the gas-phase ligand exchange SiH2I2 + SiCl4 → SiHClI2 + SiHCl3 was studied in ωB97M-V//ωB97X-D3(BJ) (remark: not checked against measurements), where its 298 K activation enthalpy for the singlet channel measured from the separated-reactant asymptote equals 180.4 kJ mol⁻¹.
the gas-phase proton-transfer reaction Nb(CH<sub>3</sub>O)<sub>5</sub> + HCl → Nb(CH<sub>3</sub>O)<sub>4</sub>Cl + CH<sub>3</sub>OH was studied in ωB97M-V//ωB97X-D3(BJ) (remark: this method missed its lab check on activation energies), where its 298 K activation enthalpy for the singlet channel measured from the separated-reactant asymptote equals -27.0 kJ mol⁻¹.
Within ωB97M-V//ωB97X-D3(BJ), the gas-phase protolysis MoH2(EtCp)2 + N2H4 → MoH(NH2NH)(EtCp)2 + H2 (remark: this method missed its lab check on activation energies) is found to have a 298 K activation enthalpy for the singlet channel measured from the separated-reactant asymptote of 243.8 kJ mol⁻¹.
the gas-phase oxidative addition NbCp(CO)3 + CH3CH2I → Nb(C2H5)CpI(CO)3 was studied in r2SCAN-D4//ωB97X-D3(BJ) (remark: the same calculation in ωB97M-V missed its lab check on activation energies; backside and radical paths weren't searched), where its 298 K activation enthalpy for the singlet channel measured from the separated-reactant asymptote equals -0.7 kJ mol⁻¹.
Within PW6B95-D3(BJ)//ωB97X-D3(BJ), the gas-phase oxidative addition of HF to RhCl(CO)<sub>2</sub> to form RhHClF(CO)<sub>2</sub> (remark: the same calculation in ωB97M-V missed its lab check on activation energies) is found to have a 298 K activation enthalpy for the singlet channel measured from the separated-reactant asymptote of 60.2 kJ mol⁻¹.
the reaction MoI<sub>4</sub>(g) + SiHCl<sub>3</sub>(g) → Mo(SiCl<sub>3</sub>)I<sub>3</sub>(g) + HI(g) was studied in PW6B95-D3(BJ)//ωB97X-D3(BJ) (ωB97X-V for some structures) (remark: not checked against measurements), where its enthalpy of activation at 298 K (triplet pathway, from separated reactants) equals 112.1 kJ mol⁻¹.
Within PW6B95-D3(BJ)//ωB97X-D3(BJ), the gas-phase abstraction Ta(CH3O)5 + F → Ta(CH3O)4(HCHO) + HF (remark: the same calculation in ωB97M-V missed its lab check on activation energies; the saddle lies below the separated products) is found to have an enthalpy of the doublet transition state relative to the separated reactants at 298 K of -197.7 kJ mol⁻¹.
the formation of CuH(SiHCl<sub>2</sub>)(acac) from Cu(acac) and SiH<sub>2</sub>Cl<sub>2</sub> via gas-phase oxidative addition (acac: acetylacetonate) was studied in PW6B95-D3(BJ)//ωB97X-D3(BJ) (remark: the same calculation in ωB97M-V missed its lab check on activation energies; a lower saddle may exist), where its enthalpy of activation at 298 K (triplet pathway, from separated reactants) equals 200.3 kJ mol⁻¹.